DFT results

Formula  Symmetry  System  Functional  Quadrupole splitting (Au) [mm/s]  Field gradient Vzz (Au) [×10²¹ V/m²]  Field gradient's asymmetry (Au)
ThAuFrTe3  Cmcm  gold-197 Mössbauer spectra  r²SCAN+rVV10  -0.38  -3.60  0.01